Calculated properties

At the DFT (LDA) level, LaGaSe2 (P21) (+2% biaxial strain in the (001) plane) shows an energy relative to the unstrained cell of 7.266 meV/atom and a mean in-plane stress, positive in tension of 2.485 GPa.

At the PBEsol+D3(BJ) level, InGaPSb (Pmm2, No. 25) (uniaxial strain ε = +3% along [100]) shows an energy relative to the unstrained cell of 5.241 meV/atom and a uniaxial stress, positive in tension of 2.139 GPa.

According to DFT-PBEsol, CaCdAsH (P63mc) (+0.5% uniaxial strain along [11-20]) has an energy relative to the unstrained cell of 0.128 meV/atom and a uniaxial stress, positive in tension of 0.422 GPa.

According to PET-MAD-S 1.6 (machine-learned potential), Mo2RuIr5Al4 (I4/mmm) (+1.6% uniaxial strain along [100]) has an energy relative to the unstrained cell of 3.251 meV/atom and a uniaxial stress, positive in tension of 4.661 GPa.

According to r²SCAN+D3(BJ), zirconium trisulphide (P21/m, No. 11) (uniaxially strained by +3% along [010], zero transverse strain) has an energy relative to the unstrained cell of 8.787 meV/atom and a uniaxial stress, positive in tension of 4.370 GPa.

According to DFT-PBEsol, Ti2Ru3Al (P4/mmm, No. 123) ((001) plane strained biaxially by +1.2%) has an energy relative to the unstrained cell of 5.644 meV/atom and a mean in-plane stress, positive in tension of 5.314 GPa.

According to MEAM (force field), Pt3Al (Pm-3m) (-2.4% biaxial strain in the (001) plane) has an energy relative to the unstrained cell of 16.28 meV/atom and a mean in-plane stress, positive in tension of -7.971 GPa.

According to DFT-PBEsol, Zn2Ga2O5 (R3m, No. 160) ((10-10) plane strained biaxially by +1.5%) has an energy relative to the unstrained cell of 3.365 meV/atom and a mean in-plane stress, positive in tension of 3.286 GPa.

At the MACE-MPA-0 (machine-learned potential) level, 15R-carborundum (under biaxial strain of +1.6% in the (11-20) plane, other dimensions fixed) shows an energy relative to the unstrained cell of 9.157 meV/atom and a mean in-plane stress, positive in tension of 8.420 GPa.

At the rMS-RPBEl level, indium monophosphide (+1.2% [110]/[001] shear strain) shows an energy relative to the unstrained cell of 0.523 meV/atom and a shear stress of 0.531 GPa.

According to EAM (force field), Ti6PdPt (Pm-3, No. 200) (under biaxial strain of +2.25% in the (110) plane, other dimensions fixed) has an energy relative to the unstrained cell of 13.96 meV/atom and a mean in-plane stress, positive in tension of 5.404 GPa.

At the HISS level, ordered Sn0.5Ge0.125Si0.375 (R3m, No. 160) (+4.5% [1-100]/[0001] shear strain) shows an energy relative to the unstrained cell of 6.400 meV/atom and a shear stress of 1.698 GPa.

At the CAM-B3LYP level, wurtzite InN (P63mc) (+4.5% shear strain between [1-100] and [0001]) shows an energy relative to the unstrained cell of 6.412 meV/atom and a shear stress of 2.892 GPa.

According to DFT-PBEsol, Hg3SeTe2 (I-4m2) (-2.25% uniaxial strain along [100]) has an energy relative to the unstrained cell of 2.031 meV/atom and a uniaxial stress, positive in tension of -0.909 GPa.

At the DFT-PBEsol level, Na2PbI4 (Cmmm) (+2.4% biaxial strain in the (001) plane, other dimensions held) shows an energy relative to the unstrained cell of 3.064 meV/atom and a mean in-plane stress, positive in tension of 0.506 GPa.

According to DFT-PBEsol, TiSiC2 (P-4m2, No. 115) (uniaxial strain ε = +1.6% along [100]) has an energy relative to the unstrained cell of 2.591 meV/atom and a uniaxial stress, positive in tension of 4.449 GPa.

At the DFT (LDA) level, In2SnS (I-42d, No. 122) (under biaxial strain of +1.5% in the (001) plane, other dimensions fixed) shows an energy relative to the unstrained cell of 3.600 meV/atom and a mean in-plane stress, positive in tension of 1.387 GPa.

According to revTPSS, lead monotelluride (P63/mmc, No. 194) ((11-20) plane strained biaxially by +2.4%) has an energy relative to the unstrained cell of 7.519 meV/atom and a mean in-plane stress, positive in tension of 1.477 GPa.

At the DFT (LDA) level, Sb2Se2Te (R-3m, No. 166) (+1.5% [11-20]/[0001] shear strain) shows an energy relative to the unstrained cell of 0.789 meV/atom and a shear stress of 0.612 GPa.

According to rVV10, SiSSe (C2/m, No. 12) ((001) plane strained biaxially by -4.5%) has an energy relative to the unstrained cell of 26.64 meV/atom and a mean in-plane stress, positive in tension of -3.976 GPa.

According to r²SCAN+rVV10, KAuC2 (P42/mmc, No. 131) ((001) plane strained biaxially by +1.2%) has an energy relative to the unstrained cell of 4.918 meV/atom and a mean in-plane stress, positive in tension of 2.717 GPa.

According to DFT-PBEsol, aluminium antimonide (P63/mmc, No. 194) ((0001) plane strained biaxially by -2%) (remark: doubtful) has an energy relative to the unstrained cell of 3.019 meV/atom.

According to DFT-PBEsol, BaMgOPo (P63mc, No. 186) ((0001) plane strained biaxially by +3%) has an energy relative to the unstrained cell of 12.17 meV/atom and a mean in-plane stress, positive in tension of 2.353 GPa.

At the DFT-PBEsol level, ditantalum pentoxide (Cmmm, No. 65) (under biaxial strain of +2% in the (001) plane, other dimensions fixed) shows an energy relative to the unstrained cell of 18.68 meV/atom and a mean in-plane stress, positive in tension of 10.66 GPa.